Computed values

DFT-LDA run on tetragonal (P42/nmc) ZrO2 with Si on 6.25% of the cation sites, clamped to the polar phase's (001) plane at -3% biaxial strain, in its own lowest orientation, one quasi-random Zr30Si2O64 cell (remark: the same calculation in r2SCAN+rVV10 missed its lab check; the tetragonal cell is distorted, and is tetragonal only on average) finished: average low-frequency dielectric constant at constant strain = 28.8, total (electronic + ionic) out-of-plane dielectric constant at fixed strain, with the fourfold axis normal to the film = 19.6, ε_min^S (static, smallest principal value) = 19.3, intermediate principal value of the clamped static dielectric tensor = 30.2, greatest principal value of the static relative permittivity tensor at zero strain change = 37.0
GGA-PBEsol run on TiO2:Sc (rutile, 2 Sc_Ti + 1 V_O in 8 f.u.), (101) film commensurately strained to a RuO2 substrate, minimum-energy configuration among those examined, P1, ideal rutile crystal axes, single domain, 0 K, all strains held constant (remark: the same calculation in r2SCAN+rVV10 missed its lab check; undoped rutile TiO2 comes out much too soft) finished: avg. static dielectric constant κ = 38.2, static εr perpendicular to the film surface = 45.1, static k-value in the a direction = 37.3, b-axis static k value = 34.8, static k value in the c direction = 42.4
DFT-LDA run on monoclinic Hf0.5Zr0.5O2, space group P21/c, doped with gadolinium (6.25% of cation sites) and containing 1.56% compensating oxygen vacancies, coherent with the (111) plane of the polar phase at +3% biaxial strain, in its own most stable orientation, one SQS supercell (Hf15Zr15Gd2O63) (remark: not checked against measurements) finished: average low-frequency dielectric constant at constant strain = 19.4, static εzz at fixed strain, z along the film normal, the long axis at about 55° and the twofold axis at about 55° to z, and z within the obtuse angle = 19.4, ε∞ (mean) = 5.19, ε_min^S (static, smallest principal value) = 16.2, intermediate principal value of the clamped static dielectric tensor = 20.5, greatest principal value of the static relative permittivity tensor at zero strain change = 21.5
DFT-LDA run on perovskite SrTiO3 with 1 Ti replaced by Hf in a supercell of 4 formula units, (001) epi film, biaxial strain -3%, SG P4, pc axes a ≤ b, single domain, 0 K, const. strain (remark: the same calculation in r2SCAN+rVV10 missed its lab check; for one orientation of the dopants; the cell is polar, so this may be a frozen ferroelectric's response; omits the quantum motion that keeps real SrTiO3 non-polar) finished: avg. static dielectric constant κ = 51.9, static εr perpendicular to the film surface = 39.7, static k-value in the a direction = 58.0, b-axis static k value = 58.0, static k value in the c direction = 39.7
r²SCAN+rVV10 with PBEsol's Born charges and ε∞ run on rutile TiO2 supercell (8 formula units) with 1 Al and 1 Ta substituting for Ti atoms, (101) film commensurately strained to a MoO2 substrate, minimum-energy configuration among those examined, P1, ideal rutile crystal axes, single domain, 0 K, all strains held constant (remark: this method missed its lab check; a very soft mode makes the permittivity uncertain normal to the film; for one orientation of the dopants; the cell is polar, so this may be a frozen ferroelectric's response; undoped rutile TiO2 comes out much too soft) finished: avg. static dielectric constant κ = 153, static εr perpendicular to the film surface = 123, static k-value in the a direction = 156, b-axis static k value = 206, static k value in the c direction = 95.1
GGA-PBEsol run on perovskite polymorph of NaTaO3, coherent (001) layer, biaxial misfit strain um = -2%, single Pnma domain, pseudo-cubic axes ordered a ≤ b, strain-clamped response at 0 K (remark: the same calculation in r2SCAN+rVV10 missed its lab check; a very soft mode makes the permittivity uncertain normal to the film; functionals disagree over twofold along one direction; the soft mode is very sensitive to the pseudopotentials) finished: avg. static dielectric constant κ = 1370, static εr perpendicular to the film surface = 3960, static k-value in the a direction = 79.5, b-axis static k value = 79.5, static k value in the c direction = 3960
r²SCAN run on tetragonal (P42/nmc) ZrO2 with La on 6.25% of the cation sites and compensating vacancies on 1.56% of the O sites, clamped to the polar phase's (111) plane at 0% biaxial strain, in its own lowest orientation, one quasi-random Zr30La2O63 cell (remark: the same calculation in r2SCAN+rVV10 missed its lab check) finished: average low-frequency dielectric constant at constant strain = 51.2, static κ normal to the film at fixed strain, fourfold axis about 55° off the film normal = 48.7, ε_min^S (static, smallest principal value) = 20.7, intermediate principal value of the clamped static dielectric tensor = 60.5, greatest principal value of the static relative permittivity tensor at zero strain change = 72.4
GGA-PBEsol run on polar orthorhombic (Pca21) ZrO2 with Sc on 12.5% of the cation sites and compensating vacancies on 3.12% of the O sites, stress-free, one quasi-random Zr28Sc4O62 cell finished: average low-frequency dielectric constant at constant strain = 33.2, clamped static relative permittivity along a (long axis) = 22.7, strain-clamped static dielectric constant εbb = 29.0, static dielectric constant parallel to the polarization axis c at constant strain = 47.8
DFT-LDA run on TiO2 in the anatase structure with 1 O vacancy accompanying 2 O-site N per 8 formula units, energetically most favorable arrangement found, stress-free cell (C2/m), referred to ideal anatase axes with a ≤ b, mechanically clamped single-domain response at 0 K (remark: the same calculation in r2SCAN+rVV10 missed its lab check) finished: avg. static dielectric constant κ = 36.0, static k-value in the a direction = 31.2, b-axis static k value = 54.6, static k value in the c direction = 22.2
HSE run on tetragonal (P42/nmc) ZrO2 with Ce on 12.5% of the cation sites, stress-free, one quasi-random Zr28Ce4O64 cell (remark: the same calculation in r2SCAN+rVV10 missed its lab check) finished: average low-frequency dielectric constant at constant strain = 51.1, ε_min^S (static, smallest principal value) = 20.4, intermediate principal value of the clamped static dielectric tensor = 64.6, greatest principal value of the static relative permittivity tensor at zero strain change = 68.3
GGA-PBEsol run on tetragonal (P42/nmc) HfO2 with Y on 3.12% of the cation sites, Gd on 3.12% of the cation sites and compensating vacancies on 1.56% of the O sites, stress-free, one quasi-random Hf30YGdO63 cell (remark: the same calculation in r2SCAN+rVV10 missed its lab check; functionals disagree widely) finished: average low-frequency dielectric constant at constant strain = 61.4, ε_min^S (static, smallest principal value) = 21.6, intermediate principal value of the clamped static dielectric tensor = 78.5, greatest principal value of the static relative permittivity tensor at zero strain change = 84.0
DFT-LDA run on rutile TiO2 with 2 Ti replaced by Al and 2 interstitial hydrogen in a supercell of 8 formula units, configuration: lowest energy found, geometry: stress-free, space group: P1, axes: ideal rutile with a ≤ b, single domain, 0 K, fixed strain (remark: the same calculation in r2SCAN+rVV10 missed its lab check; undoped rutile TiO2 comes out much too soft) finished: avg. static dielectric constant κ = 57.5, static k-value in the a direction = 42.7, b-axis static k value = 54.0, static k value in the c direction = 75.8